Calculated properties

crystal	space group	case	functional	remark	result
MgAlB₄	P6/mmm	Ag on the Mg site (Ag_Mg), 1 in 4	HSE06 hybrid DFT	-	density of states within about 0.4 eV of the Fermi energy 0.097 states/eV per atom
Zr₄CoRu₃Si₄	P1̄	-	r²SCAN+rVV10	-	density of states within about 0.4 eV of the Fermi energy 0.504 states/eV per atom; enthalpy of mixing ΔH_mix from the Cmcm end members ZrCoSi and ZrRuSi -0.142 meV atom⁻¹
Ag₃SeF₂	Immm	neutral He interstitial defect (Heᵢ), 30-atom cell	SOGGA11	-	density of states within about 0.4 eV of the Fermi energy 0.234 states/eV per atom
ZrPt2Se4Te2	P3m1	neutral Se-on-Te antisite (next to 3 Pt), 36-atom cell	HSE06+D3(BJ)	-	density of states within about 0.4 eV of the Fermi energy 0.122 states/eV per atom
Am	I4/mmm	-	r2SCAN meta-GGA	-	density of states within about 0.4 eV of the Fermi energy 1.720 states/eV per atom; largest single-site spin moment (m_max) 6.461 Bohr magnetons
Au₃In	Pm3̄m	neutral native Au interstitial (Auᵢ), 32-atom cell	N12-SX	-	density of states within about 0.4 eV of the Fermi energy 0.245 states/eV per atom
VPt₃	Pm3̄m	Mg on the Pt site (Mg_Pt), 4.17% Mg	r2SCAN meta-GGA	-	density of states within about 0.4 eV of the Fermi energy 0.798 states/eV per atom; spin polarization ratio near the Fermi energy 68.46 %; largest single-site spin moment (m_max) 1.831 Bohr magnetons
Ba2Mg4In3Ga	C222	-	MS-PBEl	-	density of states within about 0.4 eV of the Fermi energy 0.613 states/eV per atom
Ni8CuSn2Sb	Cm	neutral Cu vacancy, 48-atom cell	GGA-PBEsol	-	density of states within about 0.4 eV of the Fermi energy 0.826 states/eV per atom
MnPdP	P31m	-	r2SCAN meta-GGA	-	density of states within about 0.4 eV of the Fermi energy 0.586 states/eV per atom; spin polarization ratio near the Fermi energy -14.44 %; largest single-site spin moment (m_max) 3.009 Bohr magnetons
cubic perovskite BaMoO₃	Pm3̄m	K on the Ba site (K_Ba), 25% K	GGA-PBEsol	-	density of states within about 0.4 eV of the Fermi energy 0.355 states/eV per atom
MnZnGa₂	P4/mmm	Mg on the Mn site (Mg_Mn), 1 in 8	HSE06 hybrid DFT	-	density of states within about 0.4 eV of the Fermi energy 0.230 states/eV per atom; spin polarization ratio near the Fermi energy 5.63 %; total spin magnetic moment of the cell 4.087 Bohr magnetons; largest single-site spin moment (m_max) 4.182 Bohr magnetons
Mn₅FePt₂Ni₈	P1̄	-	HSE06 hybrid DFT	-	density of states within about 0.4 eV of the Fermi energy 0.327 states/eV per atom; spin polarization ratio near the Fermi energy -35.91 %; largest single-site spin moment (m_max) 3.945 Bohr magnetons
CeNi₂Ge₂	I4/mmm	Co on the Ni site (Co_Ni), 25% Co	SCAN+rVV10	-	density of states within about 0.4 eV of the Fermi energy 1.126 states/eV per atom; spin polarization ratio near the Fermi energy 46.40 %; total spin magnetic moment of the cell 2.831 Bohr magnetons; largest single-site spin moment (m_max) 1.414 Bohr magnetons
Fe₁₄CoNi	Cmmm	neutral missing Fe atom (V_Fe) (site 2 of 6), 32-atom cell	GGA-PBEsol	-	density of states within about 0.4 eV of the Fermi energy 0.999 states/eV per atom; spin polarization ratio near the Fermi energy 3.19 %; total spin magnetic moment of the cell 67.49 Bohr magnetons; largest single-site spin moment (m_max) 2.563 Bohr magnetons
Zr₃Ta₄C₇	P1	neutral native C interstitial (Cᵢ), 42-atom cell	HSE06 hybrid DFT	-	density of states within about 0.4 eV of the Fermi energy 0.229 states/eV per atom
PuZn₂	Fd3̄m	Hf on the Pu site (Hf_Pu), 1 in 8	MS-B86bl	-	density of states within about 0.4 eV of the Fermi energy 1.579 states/eV per atom; spin polarization ratio near the Fermi energy 67.38 %; total spin magnetic moment of the cell 39.01 Bohr magnetons; largest single-site spin moment (m_max) 5.292 Bohr magnetons
SrCa₃Pt	Pm3̄m	Ag on the Pt site (Ag_Pt), 25% Ag	v2-sregTM	-	density of states within about 0.4 eV of the Fermi energy 0.760 states/eV per atom
In₄BSb₅	Cm	neutral missing Sb atom (V_Sb) (next to 1 B), 30-atom cell	HSE06 hybrid DFT	-	density of states within about 0.4 eV of the Fermi energy 0.138 states/eV per atom
Al₈Ge	I4/mmm	neutral Ge on the Al site (Ge_Al) (next to 11 Al and 1 Ge), 27-atom cell	MS2	doubtful	density of states within about 0.4 eV of the Fermi energy 0.428 states/eV per atom
Ta10Nb3	P-1	-	SG4	-	density of states within about 0.4 eV of the Fermi energy 1.344 states/eV per atom
Nb₃MoN₄	P6̄m2	neutral missing Mo atom (V_Mo), 32-atom cell	r2SCAN meta-GGA	-	density of states within about 0.4 eV of the Fermi energy 0.288 states/eV per atom
Ba₂PdAg₃Ga₄	P4̄m2	-	HSE06 hybrid DFT	-	density of states within about 0.4 eV of the Fermi energy 0.479 states/eV per atom
Ba₃SrMg₄	P4/mmm	neutral Ba on the Mg site (Ba_Mg) (14-fold site), 32-atom cell	SCAN+rVV10	-	density of states within about 0.4 eV of the Fermi energy 0.959 states/eV per atom
RhPtAl₂	Cmmm	neutral Rh on the Al site (Rh_Al), 32-atom cell	WC	-	density of states within about 0.4 eV of the Fermi energy 0.328 states/eV per atom
InGa₃N₂As₂	Pm	neutral As on the N site (As_N) (next to 3 Ga and 1 In), 32-atom cell	HSE06 hybrid DFT	-	density of states within about 0.4 eV of the Fermi energy 0.046 states/eV per atom
B2 ZrCo	Pm-3m	neutral Zr-on-Co antisite, 32-atom cell	GGA-PBEsol	not the ground state	density of states within about 0.4 eV of the Fermi energy 1.078 states/eV per atom; spin polarization ratio near the Fermi energy 0.81 %
keithconnite (Pd₂₀Te₇)	-	Mn on the Pd site (Mn_Pd) (site 3 of 4), 1 in 20	HSE03	-	density of states within about 0.4 eV of the Fermi energy 0.358 states/eV per atom; spin polarization ratio near the Fermi energy -1.59 %; total spin magnetic moment of the cell 4.676 Bohr magnetons; largest single-site spin moment (m_max) 4.533 Bohr magnetons
MgLaGa2Al	I-4m2	neutral Ga vacancy, 25-atom cell	r2SCAN meta-GGA	-	density of states within about 0.4 eV of the Fermi energy 0.341 states/eV per atom
TiTaW₂Co₁₂	Amm2	-	SOGGA11	-	density of states within about 0.4 eV of the Fermi energy 0.987 states/eV per atom
Ti₂O₃	Immm	Zr on the Ti site (Zr_Ti), 12.5% Zr	r²SCAN-L	-	density of states within about 0.4 eV of the Fermi energy 0.509 states/eV per atom
ZrWO₄	I4₁/amd	Ta on the Zr site (Ta_Zr), 1 in 4	DFT-LDA	-	density of states within about 0.4 eV of the Fermi energy 0.808 states/eV per atom